At the r2SCAN level, a vacancy of O next to a vacancy of O in wurtzite BeO (P63mc) shows a binding energy Eb ((Vac_O–Vac_O)^+2 from Vac_O^+1 + Vac_O^+1, energy cost of separating the pair) of 0.03 eV, a binding energy Eb ((Vac_O–Vac_O)^+1 from Vac_O^0 + Vac_O^+1, energy cost of separating the pair) of 0.26 eV, a binding energy Eb ((Vac_O–Vac_O)^0 from Vac_O^0 + Vac_O^0, energy cost of separating the pair) of 0.17 eV, a binding energy Eb ((Vac_O–Vac_O)^-1 from Vac_O^-1 + Vac_O^0, energy cost of separating the pair) of 0.93 eV and a binding energy Eb ((Vac_O–Vac_O)^-2 from Vac_O^-2 + Vac_O^0, energy cost of separating the pair) of 1.31 eV.

According to r²SCAN with HSE06 band edges, the O_i defect in silver metaborate (AgBO2) (Cc, monoclinic) (remark: further charges may be stable) has a (-1/-2) thermodynamic transition level above the valence band edge of 1.74 eV and a (-1/-2) thermodynamic transition level below the conduction band edge of 1.04 eV.